According to r2SCAN meta-GGA, an H atom (neighbours Ga at 1.63 Å (which has 3 O), In at 2.25 Å (5 O); nearest O at 2.64 and 2.67 Å) at an O vacancy with one H 4.1 Å away (charge +1; as H on metal; the missing O was bonded to 2 Ga and 1 Zn; the metals nearest to the vacant site are Zn at 2.0 Å, Ga at 2.5 Å, Ga at 3.3 Å, In at 3.6 Å and In at 3.7 Å) in InGaZnO$_4$ (amorphous, low density, 4.75 g/cm³) (remark: such values missed their lab check, which had only other elements; a learned potential made the glass; includes a lasting rearrangement of the glass) has a ²H quadrupolar coupling constant (C_Q) of 0.053 MHz and an EFG asymmetry parameter η of 0.35.
According to LAK on r2SCAN geometries, an O atom (bonded to 1 Ga and 3 Zn; 3.07 Å from the defect) at an O vacancy (charge 0; the missing O was bonded to 1 Ga and 3 Zn; nearest metals Zn at 1.5 Å, Zn at 1.6 Å, Zn at 1.6 Å, Ga at 2.6 Å and Zn at 3.2 Å) in amorphous gallium zinc oxide with an atomic Ga:Zn ratio of 1:5 (remark: such values missed their lab check; a learned potential made the glass) has a ¹⁷O C_Q of -2.85 MHz.